Crystal	Case	Theory	Remark	Result
a-Si3N4 with 4.3 NH2/nm² and 4.3 NH/nm²	reaction [CO2]H* + RuO4 → [CO2]ORuO2(OH)* at a full inhibitor layer of HCOOH (bound by HCOOH + NH2* → CHO2* + NH3; 4.3 per nm²), less one molecule per cell,, 1.16 nm² supercell, gas pressure 10 Pa	transition-state theory on optB88-vdW//r2SCAN+rVV10	not checked against measurements; its edge-sharing tetrahedra may be unusually reactive; one patch of a glass that a learned potential made; the slab has a lower form; with estimated vibrations	Arrhenius activation energy at 250 °C, relative to the adsorbed state 0.65 eV; log10 of the rate constant from the adsorbed state in s⁻¹ at 250 °C 5.6; log10 of the reverse rate constant in s⁻¹ at 250 °C -3.3; log10 of the reactive uptake coefficient at 250 °C -4.1
a-SiO2 with an OH site density of 4.1 sites/nm²	pentakis(dimethylamido)tantalum adsorbed on a full inhibitor layer of acetic acid (bound by AcOH + OH* → C2H3O2* + H2O; 3.4 per nm²), less one molecule per cell,, 1.45 nm² supercell	r2SCAN+rVV10	not checked against measurements; one patch of a glass that a learned potential made; the slab has a lower form	molecular adsorption energy (negative if bound) -0.81 eV
a-InGaZnO4 at a low density of 5.24 g/cm³	H atom (neighbours Zn at 1.68 Å (which has 2 O), In at 1.90 Å (4 O); nearest O at 2.78 and 2.80 Å) at an O vacancy holding one H (charge 0; as H on metal; the missing O was bonded to 1 In and 2 Zn; nearest metals Zn at 1.9 Å, In at 2.4 Å, Zn at 2.9 Å, Ga at 3.1 Å and Ga at 3.4 Å)	HSE06 on r2SCAN geometries	not checked against measurements; a learned potential made the glass; the structure isn't a minimum in HSE06; this form is never the stable one in HSE06	¹H a_iso 40.5 MHz; ¹H HFCC (smallest-magnitude principal component) 35.7 MHz; middle eigenvalue of the ¹H hyperfine matrix (ordered by magnitude) 37.5 MHz; strongest principal hyperfine coupling to the hydrogen-1 nucleus 48.4 MHz
gas-phase reaction Mo(NtBu)2H(NMe2) → Mo(NtBu)2 + HNMe2	-	PBE0-D3(BJ)	-	transition-state imaginary wavenumber (magnitude) 1160 cm^-1; transition-state Mo-H bond length (bond being broken) 1.808 Å; transition-state Mo-N bond length (bond being broken) 2.068 Å; r‡(N···H), forming 1.323 Å
freestanding (001)-oriented ZrO2 thin film 8 cation layers thick, cut from the ferroelectric orthorhombic Pca2_1 phase	polar axis ∥ c, bare, relaxed in-plane cell, as-cut areas, +/− faces defined by as-cut P	HSE06 on r2SCAN+rVV10 geometries	not checked against measurements; the film left that phase as it relaxed, and what it became depends on the search	surface excess energy per unit area relative to the parent crystal, averaged over both sides 1.020 J/m^2; energy with respect to the bulk monoclinic (P21/c) phase 275.1 meV per cation; vacuum level offset ΔE_vac (positive polar face minus negative polar face) 0.00 eV
isolated Cl adatom on an unsupported InSe monolayer	-	r2SCAN+rVV10	such values missed their lab check	transition level ε(+/0) measured from the VBM 1.16 eV; transition level ε(+/0) measured down from the CBM 0.91 eV; CTL (+1/0) w.r.t. vacuum -5.11 eV
Si(100)-(2×1), with one H on each dimer atom	reaction MoOF4 → MoOF3* + F* (opening one of the surface's Si-Si bonds), 1.18 nm² cell	optB88-vdW//r2SCAN+rVV10	r2SCAN+rVV10 missed its lab check on barriers; a lower path may exist; a spin crossing wasn't calculated; a structure isn't fully relaxed	ΔE_TS (vs. separated reactants) 0.67 eV
baddeleyite-type HfO2	H_i-O_i associate, minimum-energy configuration at every charge state	r2SCAN	the pair may not be bound; not checked against measurements	relaxation volume for q = +2, E_F at the VBM 8.3 Å3; relaxation volume (charge state +2, electron reservoir at the CBM) 10.1 Å3
gas-phase reaction TiCl3(NMe2) → TiHCl3 + MeN=CH2	-	transition-state theory on r2SCAN-D4//PBE0-D3(BJ)	not checked against measurements; the saddle lies below the separated products	log10(k∞/s⁻¹) at 200 °C -11.2; log10(k∞/s⁻¹) at 300 °C -6.9; log10(k∞/s⁻¹) at 400 °C -3.9
rock-salt TiN(001) / C11b MoSi2(110) junction	from bottom to top, interface supercell of 12:6 surface cells, strain no more than 2%, close-packed rows 3° off those of the crystal before	r2SCAN	an idealized interface	net Bader charge of the lower TiN layer normalised by area 1.3 e/nm²; net areal Bader charge of the upper MoSi2 layer -1.3 e/nm²
Ti(NH) adsorbed on N/Ti-terminated TiN(100)	-	RPBE//rev-vdW-DF2	the same calculation in rev-vdW-DF2 missed its lab check	formation energy w.r.t. Ti(s) + NH3(g) + H2(g) 1.25 eV
pseudomorphic Ni on Al(111)	1 monolayer	r2SCAN+rVV10	-	E_vac − E_F 4.52 eV; shortest bond from the contact layer to a substrate Al atom 2.37 Å; surface-layer spin moment per atom, magnitude, from Hirshfeld analysis 0.00 μ_B; d-band center (ε_d) of the topmost layer relative to E_F -1.32 eV